DFT results

According to PET-OMAD-S (machine-learned potential), rock-salt SrO (space group Fm-3m) (+1% biaxial strain in the (110) plane) has an energy relative to the unstrained cell of 1.848 meV/atom and a mean in-plane stress, positive in tension of 1.746 GPa.
At the r²SCAN level, tetragonal La2Pt4InSi3 (space group P-4m2, tetragonal) (+2% biaxial strain in the (001) plane, other dimensions held) shows a mean distance to the nearest neighbour of 2.671 Å, a shortest distance from In to its first shell of neighbours of 2.669 Å and a longest distance from In to its first shell of neighbours of 2.669 Å.
According to MS-B86bl, tetragonal Mg2CuGaSe4 (space group I-4, tetragonal) (at 6 GPa) has a volume of 22.4 Å³ per atom.
At the PBEsol+D3 level, C4H10N2O2 (space group Pnma) (+1.6% biaxial strain in the (100) plane, other dimensions held) shows a mean electron effective mass of 2.48 electron masses.